SCC-DFTB+LJ (tight binding) gives a neutral C vacancy (site 2 of 2) in C in R-3m (36-atom cell, from the pure elements) (remark: doubtful: it includes the strain energy of another functional's geometry) a formation energy of 8.15 eV.

r²SCAN+D3(BJ) gives a neutral S-site vacancy (V_S) (site 1 of 4) in TaMo3S8 in Pmm2, orthorhombic (24-atom supercell, elemental reference states) a formation energy of 3.54 eV.

PBE+D3(BJ) gives a neutral monovacancy (V_Se) in trigonal selenium in P3_221, trigonal (27-atom supercell, elemental reference states) (remark: doubtful) a formation energy of 1.31 eV.

DFT (LDA) predicts that a neutral Ti-site vacancy (V_Ti) in ordered Hf0.5Ti0.5O2 in P2_1/m, monoclinic (24-atom supercell, elemental reference states) (remark: doubtful: it includes the strain energy of another functional's geometry) has a formation energy of 14.87 eV.

PBE+D3(BJ) predicts that a neutral In vacancy (site 1 of 3) in In3GaTeSe3 in P3m1 (32-atom cell, from the pure elements) (remark: doubtful) has a formation energy of 2.34 eV.

DFT-PBEsol gives a neutral Cu interstitial defect (Cu_i) in Mg2TiGeO6 in R3, rhombohedral (40-atom supercell, elemental reference states) (remark: doubtful) a formation energy of 4.13 eV.

PET-OMat-S (machine-learned potential) gives a neutral N interstitial in Ni2B in I4/mcm (24-atom cell, Ni-rich) a formation energy of 1.93 eV.

DFT-PBEsol predicts that a neutral Mg-site vacancy (V_Mg) in SrMg2Bi2 in P-3m1, trigonal (30-atom supercell, elemental reference states) has a formation energy of 2.01 eV.

DFT-PBEsol gives a neutral Sr self-interstitial (Sr_i) in ordered Ba0.2Sr0.8 in R-3m, rhombohedral (in the strontium-rich limit, using a cell of 35 atoms) a formation energy of 1.74 eV.

DFT-PBE gives a neutral Ta vacancy (next to 6 N) in Ta2Nb2CN3 in P3m1 (32-atom cell, from the pure elements) a formation energy of 3.44 eV.

PBE+D3 gives a neutral Ga-site vacancy (V_Ga) (site 5 of 6) in Ga6PAs2Sb3 in Pm, monoclinic (24-atom supercell, elemental reference states) (remark: doubtful: it includes the strain energy of another functional's geometry) a formation energy of 1.29 eV.

rVV10 gives a neutral W-site vacancy (V_W) (next to 2 Se and 4 Te) in WSeTe in Cm, monoclinic (24-atom supercell, elemental reference states) a formation energy of 2.06 eV.

DFT-PBE gives a neutral Te self-interstitial (Te_i) in CdHg2SeTe2 in P3m1, trigonal (24-atom supercell, elemental reference states) (remark: doubtful: it includes the strain energy of another functional's geometry) a formation energy of 1.59 eV.

MACE-MPA-0 (machine-learned potential) gives a neutral I vacancy in CdHgAsI in R3m (28-atom cell, from the pure elements) a formation energy of 1.83 eV.

DFT-PBE predicts that a neutral Ge-site vacancy (V_Ge) in Mg2GeSiO6 in R3, rhombohedral (40-atom supercell, elemental reference states) (remark: doubtful: it includes the strain energy of another functional's geometry) has a formation energy of 9.96 eV.

DFT-PBEsol predicts that a neutral Sn-on-Pt antisite in SnPtS2Se2 in P3m1 (24-atom cell, from the pure elements) (remark: doubtful: it includes the strain energy of another functional's geometry) has a formation energy of -0.20 eV.